{"compound": "MnCuP", "space_group": "Pnma", "method": "DFT-r2SCAN", "magnetization M [μB per atom]": 0.00}
{"compound": "MnPt2Sr2", "space_group": "Immm, no. 71", "method": "DFT-r2SCAN", "magnetization M [μB per atom]": 0.00}
{"compound": "Co2CuPd9", "space_group": "P4/mmm, no. 123", "method": "DFT-r2SCAN", "magnetization M [μB per atom]": 0.58}
{"compound": "AlIrMnV", "space_group": "F-43m, no. 216", "method": "DFT-r2SCAN", "magnetization M [μB per atom]": 0.00}
{"compound": "Tl2HgNpI6", "space_group": "R3", "method": "r²SCAN+U", "magnetization M [μB per atom]": 0.30}
{"compound": "BaMnPoO6", "space_group": "P312", "method": "DFT-r2SCAN", "magnetization M [μB per atom]": 0.00}
{"compound": "CMnNa3O7Si", "space_group": "P21/m, no. 11", "method": "r²SCAN+U", "magnetization M [μB per atom]": 0.00}
{"compound": "CrGeS3", "space_group": "R-3, no. 148", "method": "r²SCAN+rVV10", "magnetization M [μB per atom]": 0.00}
{"compound": "Ga2MnO8W", "space_group": "Cmmm, no. 65", "method": "r²SCAN+U", "magnetization M [μB per atom]": 0.00}
{"compound": "Sc3YZr2", "space_group": "Cmcm, no. 63", "method": "DFT-r2SCAN", "magnetization M [μB per atom]": 0.00}
{"compound": "C2H9Cl2NNiO4", "space_group": "P21, no. 4", "method": "r²SCAN+U+rVV10", "magnetization M [μB per atom]": 0.11}
{"compound": "Ce3Cr2N6", "space_group": "I4/mmm", "method": "DFT-r2SCAN", "magnetization M [μB per atom]": 0.00}
{"compound": "NiSn2Ti5", "space_group": "Pm, no. 6", "method": "DFT-r2SCAN", "magnetization M [μB per atom]": 0.00}
{"compound": "KNaCo2Br8", "space_group": "P1", "method": "r²SCAN+U+rVV10", "magnetization M [μB per atom]": 0.00}
{"compound": "CoRhPt2", "space_group": "Cmmm", "method": "DFT-r2SCAN", "magnetization M [μB per atom]": 0.81}
{"compound": "MnFe5", "space_group": "Cmmm", "method": "DFT-r2SCAN", "magnetization M [μB per atom]": 2.83}
{"compound": "Pt8RhY3", "space_group": "R3m, no. 160", "method": "DFT-r2SCAN", "magnetization M [μB per atom]": 0.00}
{"compound": "La3Rh", "space_group": "Pnma", "method": "DFT-r2SCAN", "magnetization M [μB per atom]": 0.15}
{"compound": "Fe3TaTi2", "space_group": "P4/mmm, no. 123", "method": "DFT-r2SCAN", "magnetization M [μB per atom]": 0.00}
{"compound": "Cr2Se3", "space_group": "R-3m", "method": "r²SCAN+rVV10", "magnetization M [μB per atom]": 1.20}
{"compound": "MnRhSi", "space_group": "P-62m", "method": "DFT-r2SCAN", "magnetization M [μB per atom]": 1.33}
{"compound": "Al2AuCrIr2Ti2", "space_group": "P-4m2, no. 115", "method": "DFT-r2SCAN", "magnetization M [μB per atom]": 0.13}
{"compound": "Fe5Co", "space_group": "C2/m", "method": "DFT-r2SCAN", "magnetization M [μB per atom]": 2.51}
{"compound": "elpasolite CrF6NaRb2", "method": "r²SCAN+U", "magnetization M [μB per atom]": 0.30}